formula; symmetry; functional; 400–700 nm absorption cross section per volume of a sphere in water in the small-particle limit [μm²/μm³]; 700–1350 nm absorption cross section per volume of a sphere in water in the small-particle limit [μm²/μm³]
ScNi3; P63/mmc; r2SCAN meta-GGA; 14; 3.1
SrLaIr4Ge4; P4/mmm; r2SCAN meta-GGA; 15; 6.7
Y3HfP4; Cmmm; r2SCAN meta-GGA; 11; 11
MgMoSn4; I4/mcm; r2SCAN meta-GGA; 8.7; 5.0
Hf5Ga3S; P63/mcm; r2SCAN meta-GGA; 14; 5.0
Zn3Al4; C2/m; r2SCAN meta-GGA; 3.3; 0.94
Ca2NiCoO6; I4/m; r²SCAN+U; 33; 9.8
La2Pt4Ga3; Cmce; r2SCAN meta-GGA; 16; 5.4
SrAg2In2; I4/mmm; r2SCAN meta-GGA; 30; 3.1
YAg6Si2; P4/mmm; r2SCAN meta-GGA; 24; 4.7
Pd6PtGe; Cmmm; r2SCAN meta-GGA; 16; 4.0
Y2FeRh2Ir2B4; Fmmm; r2SCAN meta-GGA; 13; 3.8
NaCdIn2; Cmcm; r2SCAN meta-GGA; 11; 4.2
Ba2Cu5Ga4; Fmmm; r2SCAN meta-GGA; 19; 5.2
MgHfPt2Al2; P-3m1; r2SCAN meta-GGA; 18; 7.5
La5Ni6; Cmmm; r2SCAN meta-GGA; 15; 4.7
Hf2MoAl; P4/mmm; r2SCAN meta-GGA; 9.0; 5.9
Sr2AgIn3; Cm; r2SCAN meta-GGA; 18; 5.2
TiV3Mo4; P4/mmm; r2SCAN meta-GGA; 11; 4.2
LaNiAl4; Cmcm; r2SCAN meta-GGA; 13; 4.7
Pd12Cu3Ga; P4/mmm; r2SCAN meta-GGA; 18; 3.7
Ni8GeAs2; C2/m; r2SCAN meta-GGA; 20; 4.9
K5(CN2)3; Im-3m; r2SCAN meta-GGA; 0.04; 0.19
MgCoP; P4/nmm; r2SCAN meta-GGA; 18; 10
Sr4Zn3; R-3m; r2SCAN meta-GGA; 45; 6.7
VCr2Ir3; Cmmm; r2SCAN meta-GGA; 7.6; 3.1
RhPd3Sb2; C2/m; r2SCAN meta-GGA; 15; 3.9
CaMg; Pm-3m; r2SCAN meta-GGA; 34; 7.5
NiIrZnGa; F-43m; r2SCAN meta-GGA; 19; 6.5
Nb5Bi4; I4/m; r2SCAN meta-GGA; 12; 4.4
titanium phosphide (TiP); P63/mmc; r2SCAN meta-GGA; 15; 4.7
Cu3Al; P63/mmc; r2SCAN meta-GGA; 28; 1.3